Simulation summary

According to transition-state theory on rev-vdW-DF2//r²SCAN+rVV10 (no better than guessing on published processes), the initial uptake of MoO2Cl2 with no inhibitor on bare Mo(110) versus hydroxylated monoclinic HfO2(-111), with 2.3 terminal OH and 2.3 bridging OH per nm² (precursor supplied at 10 Pa) (remark: this method missed its lab check on sticking probabilities; first steps on ideal surfaces, not a film's selectivity; this approach missed its lab check on selectivity; uptake on Mo(110) may be too high) has a log10 of the uptake rate on Mo(110) over that on crystalline HfO2 (250 °C) of 0.0, a log10 of the uptake rate on Mo(110) over that on crystalline HfO2 (400 °C) of 0.0 and a log10 of the uptake rate on Mo(110) over that on crystalline HfO2 (550 °C) of 0.0.